Compound	Symmetry	Method	E_f [eV/atom]
Hf3Au2Al4	C2/m	r2SCAN	-0.5
Cs2NaFeH6	P-3m1	r2SCAN	-0.2
CuGa	C2/m, monoclinic	r2SCAN	-0.1
Ga3Ge2RhSc2Y	Amm2, orthorhombic	r2SCAN	-0.9